First-principles data

Compound; Symmetry; Method; Calculated band gap [eV]
Sn3GeS2Se6; P3m1; HSE06+D3(BJ); 0.7